Calculations on lithium metatantalate (LiTaO3) in Pnma with an optimally tuned hybrid with spin-orbit coupling yield a calculated band gap Eg of 4.9 eV. In the lab, LiTaO3 (R3c) shows a band gap of 4.7 eV. With HSE06, we obtain for LiCuBeSiO4 in I-4 a calculated band gap Eg of 3.5 eV.